## AgZn2AlSe4 (space group I-42m), Al on Zn's site, in the growth that favours it most
r2SCAN with HSE06 band edges results
formation energy with Fermi level in mid gap: 0.26 eV